ScNiCu (Cmcm) by r²SCAN -> TCR at 300 K 0.36 % per K, electrical resistivity at 77 K 3.1 micro-ohm cm, resistivity of a 8 nm nanowire along the most favorable of the three axes at 300 K 29 micro-ohm cm, current-weighted MFP at 300 K 6.3 nm, τ$_{Drude}$ (300 K) 13 fs, electronic thermal conductivity κ$_{e}$ at 300 K estimated using the Wiedemann-Franz law 36 W m-1 K-1